{"compound": "GaY2Ag", "space_group": "Fm-3m", "system": "on the lattice of MgY2Ag", "method": "HSE12s", "N(E) within ~0.2 eV of EF [states/eV per atom]": 0.491, "average electron speed at the Fermi level [10⁵ m/s]": 4.444}
{"compound": "triclinic F4N2Ta", "space_group": "P-1, #2", "system": "uniaxially strained by +3% along [001]", "method": "MVS", "N(E) within ~0.2 eV of EF [states/eV per atom]": 0.708}
{"compound": "BaLaCuO4", "space_group": "I4mm", "method": "DFT-LDA", "N(E) within ~0.2 eV of EF [states/eV per atom]": 0.255}
{"compound": "cubic NbPdTi2", "space_group": "Fm-3m, #225", "method": "r2SCAN+SOC", "N(E) within ~0.2 eV of EF [states/eV per atom]": 1.074, "average electron speed at the Fermi level [10⁵ m/s]": 2.722}